DFT results

Within rev-vdW-DF2, InSiTe3 (space group C2/m, No. 12) is found to have a net magnetic moment of 0.00 μB/atom.
Bi2TeO6 (space group P21/c, No. 14) was studied in r²SCAN+D4, where its net magnetic moment equals 0.00 μB/atom.
Ba3N2 (space group R-3c) was studied in r²SCAN+rVV10, where its net magnetic moment equals 0.00 μB/atom.
DyCu2In (space group Fm-3m, No. 225) was studied in DFT (r2SCAN) (remark: 4f moments left out), where its net magnetic moment equals 0.00 μB/atom.
RhAs2 (space group P21/c, No. 14) was studied in r²SCAN+rVV10, where its net magnetic moment equals 0.00 μB/atom.
Ga2Te11(NH2)2 (space group P1, No. 1) was studied in r²SCAN+rVV10, where its net magnetic moment equals 0.00 μB/atom.
TiSiS4 (space group I-4) was studied in r²SCAN+D4, where its net magnetic moment equals 0.00 μB/atom.
Within DFT (r2SCAN), LiZn4N3 (space group R-3m, No. 166) is found to have a net magnetic moment of 0.00 μB/atom.
Within DFT (r2SCAN), TcAlGe (space group P4/nmm) is found to have a net magnetic moment of 0.00 μB/atom.
Within DFT (r2SCAN), BeZrN2 (space group P63/mmc, No. 194) is found to have a net magnetic moment of 0.00 μB/atom.
Within DFT (LDA), CaGe3 (space group Cmcm, No. 63) is found to have a net magnetic moment of 0.00 μB/atom.
Li5Zn4Ta7O24 (space group R3) was studied in DFT (r2SCAN), where its net magnetic moment equals 0.00 μB/atom.